According to B2GP-PLYP-D3(BJ)//ωB97X-D3(BJ), dissociative electron capture by gaseous SnCl$_{2}$(C$_{2}$H$_{4}$) to form the SnCl$_{2}$⁻ anion and neutral C$_{2}$H$_{4}$ (remark: not checked against measurements) has a 0 K thermochemical limit for the reaction of -1.19 eV.